First-principles data

TASK predicts that an O vacancy with added 2 F near the interface of amorphous Al2O3 on β-Ga2O3(-201) (0.7 Å into the amorphous Al2O3 from interface 2) (remark: one site in one model; one charge is only metastable; the glass itself may hold the carrier; includes a wider rearrangement of the stack; the same calculation in HSE06 missed its lab check) has a charge transition level (CTL) +1/0 with the β-Ga₂O₃ VBM set to zero of 0.03 eV.

TASK predicts that an oxygen vacancy near the a-SiO₂/β-Ga₂O₃(010) interface (1.5 Å from interface 1 in a-SiO₂, coordinated by 2 Si) (remark: one site in one model; one charge is only metastable; includes a wider rearrangement of the stack; the same calculation in HSE06 missed its lab check) has a charge transition level (CTL) +1/0 with the β-Ga₂O₃ VBM set to zero of -0.03 eV.